DFT results

cubic Ti6IrNi (Pm-3) by SevenNet-l3i5 (machine-learned potential) → bulk modulus B0 153 GPa
NpIr2Si2 (P4/nmm), +2.25% uniaxial strain along [001] by DFT (PBEsol) (remark: not the ground state; without LO-TO splitting) → highest Γ-point phonon frequency 443 1/cm
vacancy-ordered double perovskite K2OsBr6, +1% uniaxial strain along [111] by DFT (r2SCAN) → electronic density of states near the Fermi level (within about 0.2 eV) 0.586 states/eV per atom, spin polarization ratio near the Fermi energy -100 %, highest spin moment of any atom 1.520 μ_B, E(ε) − E(0) 0.212 meV atom⁻¹, longitudinal stress in uniaxial tension (+) or compression (−) 0.239 GPa
orthorhombic YZrNO2 (I212121) by hybrid DFT (HSE06) → computed band gap 3.4 eV